Task: estimate the BEEF-vdW result for trigonal CaScMn2Ge2 in P-3m1 (uud spin arrangement).
Answer: density of electronic states g(E) within roughly 0.4 eV on either side of the Fermi level 0.786 states/eV per atom, DOS spin polarization near E_F -19.12 %, maximum spin magnetic moment on a single atom 3.145 Bohr magnetons and energy relative to the ferromagnetically initialized state 21.29 meV per Mn atom

Task: estimate the M11-L result for triclinic Mg4TeSeS10 in P-1 (at p = 2 GPa).
Answer: density of electronic states g(E) within roughly 0.4 eV on either side of the Fermi level 0.243 states/eV per atom

Q: What does vdW-DF3-opt2 give for monoclinic SnPt2MoS8 in P2/m (at the lattice parameters of SnPt2MoSe8)?
A: The density of electronic states g(E) within roughly 0.4 eV on either side of the Fermi level is 0.349 states/eV per atom.

Q: What does r2SCAN-L give for monoclinic FeNi8Au2 in C2/m?
A: The density of electronic states g(E) within roughly 0.4 eV on either side of the Fermi level is 0.985 states/eV per atom, the DOS spin polarization near E_F is -63.13 % and the maximum spin magnetic moment on a single atom is 2.916 Bohr magnetons.

Q: What does DFT (LDA) give for tetragonal Ba2NiO3F in P4/nmm?
A: The density of electronic states g(E) within roughly 0.4 eV on either side of the Fermi level is 0.538 states/eV per atom, the DOS spin polarization near E_F is -3.56 % and the maximum spin magnetic moment on a single atom is 0.528 Bohr magnetons.

Task: estimate the rVV10 result for monoclinic C8H8BrNTe2 in P2_1.
Answer: density of electronic states g(E) within roughly 0.4 eV on either side of the Fermi level 0.098 states/eV per atom

Q: What does revTPSS give for cubic Y2C3 (diyttrium tricarbide) in I-43d (at p = 8 GPa)?
A: The density of electronic states g(E) within roughly 0.4 eV on either side of the Fermi level is 0.336 states/eV per atom.

Task: estimate the WC result for trigonal In2Al4N3As3 in P3m1 ([0001], [1-100] shear strain component = +1.5%).
Answer: density of electronic states g(E) within roughly 0.4 eV on either side of the Fermi level 0.095 states/eV per atom

Task: estimate the rev-vdW-DF2 result for monoclinic Hf2ZrTiSe8 in C2/m.
Answer: density of electronic states g(E) within roughly 0.4 eV on either side of the Fermi level 0.195 states/eV per atom

Q: What does DFT-HSE06 give for CoPt2Ni8 in C2/m (+1% biaxial strain in the (010) plane, other dimensions held)?
A: The density of electronic states g(E) within roughly 0.4 eV on either side of the Fermi level is 0.345 states/eV per atom, the DOS spin polarization near E_F is -34.96 % and the maximum spin magnetic moment on a single atom is 2.187 Bohr magnetons.

Task: estimate the r2SCAN+D3(BJ) result for monoclinic TiMo3SSe7 in Cm (at p = 1 GPa).
Answer: density of electronic states g(E) within roughly 0.4 eV on either side of the Fermi level 0.311 states/eV per atom

Task: estimate the DFT-r2SCAN result for orthorhombic Mg3NbIr4 in Cmmm.
Answer: density of electronic states g(E) within roughly 0.4 eV on either side of the Fermi level 0.270 states/eV per atom and relative energy E_rel (reference: P4/mmm ordering) 13.37 meV atom⁻¹

Task: estimate the DFT (LDA) result for monoclinic H4FeO2Br2 in C2/m (90° spin spiral).
Answer: density of electronic states g(E) within roughly 0.4 eV on either side of the Fermi level 0.346 states/eV per atom, maximum spin magnetic moment on a single atom 3.483 Bohr magnetons and energy difference E − E(ferromagnetic start) -2.746 meV per Fe atom

Task: estimate the DFT-PBEsol result for rhombohedral Cu4In3Sn3Sb2 in R3m (at the lattice parameters of Au4In3Sn3Sb2).
Answer: density of electronic states g(E) within roughly 0.4 eV on either side of the Fermi level 0.464 states/eV per atom

Q: What does optPBE-vdW give for orthorhombic Mn3Zn11 in Immm (-2% biaxial strain parallel to (001))?
A: The density of electronic states g(E) within roughly 0.4 eV on either side of the Fermi level is 0.516 states/eV per atom, the DOS spin polarization near E_F is -26.47 % and the maximum spin magnetic moment on a single atom is 3.096 Bohr magnetons.

Task: estimate the r2SCAN+rVV10 result for monoclinic W2Ru2Cu3Ni in Cm.
Answer: density of electronic states g(E) within roughly 0.4 eV on either side of the Fermi level 0.702 states/eV per atom